[r²SCAN+rVV10 shifted to the HSE06 gap] Sn(SH)I in C2/m: refractive index at 589 nm (nearly perpendicular to the ab plane) = 2.79, refractive index at 589 nm (along b) = 2.89, refractive index at 589 nm (at 6° from a) = 3.11
[r²SCAN+rVV10 shifted to the HSE06 gap] CeH2I3 in P-1: refractive index at 589 nm (at 47° from c) = 1.84, refractive index at 589 nm (at 37° from a) = 1.84, refractive index at 589 nm (at 4° from b) = 1.97
[r²SCAN+U+rVV10 shifted to the HSE06 gap] CoBr2 in P-3m1: refractive index at 589 nm (across c) = 2.12, refractive index at 589 nm (along c) = 2.05
[r²SCAN+U shifted to the HSE06 gap] LiCo(SO4)(OH) in P2_1/c: refractive index at 589 nm (nearly perpendicular to the ab plane) = 1.67, refractive index at 589 nm (at 5° from a) = 1.67, refractive index at 589 nm (along b) = 1.68
[r²SCAN+rVV10 shifted to the HSE06 gap] UGeSe4 in P2/m: refractive index at 589 nm (nearly perpendicular to the ab plane) = 4.02, refractive index at 589 nm (at 5° from a) = 3.13, refractive index at 589 nm (along b) = 3.78
[r²SCAN shifted to the HSE06 gap] KAgGeF6 in P312: refractive index at 589 nm (across c) = 1.43, refractive index at 589 nm (along c) = 1.41
[r²SCAN+rVV10 shifted to the HSE06 gap] K2AtF in P4/nmm: refractive index at 589 nm (across c) = 1.76, refractive index at 589 nm (along c) = 1.74
[r²SCAN+rVV10 shifted to the HSE06 gap] Pb2GeI6 in R-3m: refractive index at 589 nm (across c) = 2.82, refractive index at 589 nm (along c) = 2.74
[r²SCAN+U shifted to the HSE06 gap] Co2FeGeO6 in R3: refractive index at 589 nm (across c) = 2.41, refractive index at 589 nm (along c) = 2.35
[r²SCAN+rVV10 shifted to the HSE06 gap] HgNp2Br6 in P-31m: refractive index at 589 nm (across c) = 1.95, refractive index at 589 nm (along c) = 1.89
[r²SCAN shifted to the HSE06 gap] Li2CdGeF8 in Cmmm: refractive index at 589 nm (along a) = 1.45, refractive index at 589 nm (along b) = 1.47, refractive index at 589 nm (along c) = 1.46
[r²SCAN+rVV10 shifted to the HSE06 gap] PbS in P6_3/mmc: refractive index at 589 nm (across c) = 4.23, refractive index at 589 nm (along c) = 4.47 [measured: PbS (Fm-3m): refractive index 4.3 (at 632 nm, 298 K), refractive index 4.29 (at 619.9 nm)]
[r²SCAN+U shifted to the HSE06 gap] NiIr2F8 in C2/m: refractive index at 589 nm (along b) = 2.01, refractive index at 589 nm (at 15° from c) = 2.41, refractive index at 589 nm (at 33° from a) = 3.13
[r²SCAN+U shifted to the HSE06 gap] LiCrF4 in P2_1/c: refractive index at 589 nm (at 14° from c) = 1.53, refractive index at 589 nm (along b) = 1.53, refractive index at 589 nm (at 38° from a) = 1.57
[r²SCAN+rVV10 shifted to the HSE06 gap] BaSe3 in Cmcm: refractive index at 589 nm (along a) = 2.79, refractive index at 589 nm (along b) = 2.42, refractive index at 589 nm (along c) = 2.21
[r²SCAN shifted to the HSE06 gap] DyTiO3Cl in C2/m: refractive index at 589 nm (at 42° from c) = 2.04, refractive index at 589 nm (along b) = 2.05, refractive index at 589 nm (at 25° from a) = 2.09
[r²SCAN shifted to the HSE06 gap] Cs3NaIrO4 in C2/c: refractive index at 589 nm (at 4° from c) = 1.85, refractive index at 589 nm (along b) = 2.03, refractive index at 589 nm (nearly perpendicular to the bc plane) = 2.10
[r²SCAN shifted to the HSE06 gap] CaMg2MnS4 in I4/mmm: refractive index at 589 nm (across c) = 2.40, refractive index at 589 nm (along c) = 2.36
[r²SCAN shifted to the HSE06 gap+SOC] Bi2WO6 in P4_2/mnm: refractive index at 589 nm (across c) = 2.86, refractive index at 589 nm (along c) = 3.44
[r²SCAN+rVV10 shifted to the HSE06 gap] SrPuCl4 in C2/c: refractive index at 589 nm (along b) = 1.91, refractive index at 589 nm (perpendicular to the bc plane) = 1.94, refractive index at 589 nm (along c) = 2.66
[r²SCAN shifted to the HSE06 gap] SrAu2F8 in Pnnm: refractive index at 589 nm (along a) = 1.46, refractive index at 589 nm (along b) = 1.70, refractive index at 589 nm (along c) = 1.67
[r²SCAN+U shifted to the HSE06 gap] PuTiF6 in P-1: refractive index at 589 nm (at 59° from a) = 1.55, refractive index at 589 nm (at 31° from a) = 1.58, refractive index at 589 nm (at 19° from c) = 1.61
[r²SCAN+rVV10 shifted to the HSE06 gap] Zn2P2S6 in C2/m: refractive index at 589 nm (perpendicular to the ab plane) = 2.34, refractive index at 589 nm (along a) = 2.74, refractive index at 589 nm (along b) = 2.74
[r²SCAN shifted to the HSE06 gap] Ca2YNbO6 in C2/m: refractive index at 589 nm (along b) = 2.04, refractive index at 589 nm (at 26° from a) = 2.05, refractive index at 589 nm (at 60° from c) = 2.07